[DFT-PBE] Fe2PtNi (space group No. 10), +1.5% biaxial strain in the (001) plane, other dimensions held: magnetization M = 1.6 Bohr magnetons per atom